Calculated properties

Compound & Space group & Case & Functional & Remark & Result \\
\hline
Hf$_{14}$Ir$_{19}$Pd$_2$Sc$_{14}$ & P$\bar{1}$, no. 2 & intermediate defect pair & DFT (r2SCAN) & doubtful: the cells may differ in a second way, such as a distortion that only some of them made, so their differences needn't come from the stated change & defect–defect interaction energy (negative if attractive) 0.068 eV \\
C$_2$Hf$_4$N$_3$Nb & Cm, no. 8 & silicon-for-carbon substitution (site 1 of 2), site fraction 1/6 & hybrid DFT (HSE06) & - & substitution energy 4.22 eV \\
quadruple perovskite BiMn$_7$O$_{12}$ & Cm, no. 8 & neutral manganese vacancy defect (site 3 of 5), 40-atom host supercell & DFT (PBEsol) & - & density of states within about 0.4 eV of the Fermi energy 0.270 states/eV per atom; spin polarization near the Fermi level 43.02 %; cell spin magnetic moment 48.98 μB; maximum local spin moment 3.471 μB \\
MoW$_3$ & P4/nmm, no. 129 & - & SevenNet-l3i5 (machine-learned potential) & - & heat of formation -0.02 eV per atom \\
CuEuGa$_2$ & Cmcm, no. 63 & - & DFT (PBEsol) & - & calculated band gap 0.00 eV \\
AgInS$_5$Zn$_3$ & P1, no. 1 & - & vdW-DF2 & - & calculated largest spacing between adjacent energy levels near the Fermi level 1.142 eV; calculated electronic gap between occupied and empty levels 1.142 eV \\
HfS$_4$Se$_4$Ti$_2$Zr & C2/m, no. 12 & - & rVV10 & doubtful: the cell and its end members may not have kept one structure & alloy formation enthalpy from the P2/m parent compounds ZrTiS$_2$Se$_2$ and HfTiS$_2$Se$_2$ 0.142 meV per atom \\
Co$_3$Ni & Pmmn, no. 59 & (100) face, 11.9 Å thick layer & r2SCAN+rVV10 & - & calculated band gap 0.00 eV \\
La$_2$MgSi$_2$ & P4/mbm, no. 127 & neutral lanthanum vacancy defect, 30-atom host supercell & AM05 & - & density of states within about 0.4 eV of the Fermi energy 0.570 states/eV per atom \\
BiLaY & P4/nmm, no. 129 & (100) face, 11.5 Å thick layer & DFT (r2SCAN) & - & average nearest-neighbour interatomic distance 3.313 Å; extent of the slab's atomic coordinates along the surface normal 9.624 Å; shortest interatomic distance 3.233 Å \\
Hf3Zr2S8Te2 & P-3m1 & - & DFT-LDA & - & density of states within about 0.4 eV of the Fermi energy 0.221 states/eV per atom \\
palladium sulfide & P4$_2$/mmc, no. 131 & (101) face, 9.1 Å thick layer & hybrid DFT (HSE06) & - & CBM depth below vacuum 4.88 eV \\
Fe6Pd3PtNi4 & P1 & - & EAM (force field) & - & K$_0$ 151 GPa \\
In$_4$NiPt$_2$ & R$\bar{3}$m, no. 166 & (10$\bar{1}$1) face, 3.6 Å thick layer & DFT-LDA & - & density of states within about 0.2 eV of the Fermi energy 0.438 states/eV per atom \\
InGaAl3As5 & Cm & (010) surface, 6.1 Å film & hybrid DFT (HSE06) & - & average nearest-neighbour interatomic distance 2.458 Å; extent of the slab's atomic coordinates along the surface normal 4.727 Å; shortest interatomic distance 2.420 Å \\
AuCsTe & - & thin (001)-oriented layer, about 14 Å thick, with rubidium in place of the outermost cesium & hybrid DFT (HSE06) & - & calculated minimum direct energy gap 1.835 eV \\